Simulation summary

compound; space group; system; method; computed band-gap energy [eV]
HfNiGe; Pnma; (010) surface, 9.6 Å film; r2SCAN+rVV10; 0.00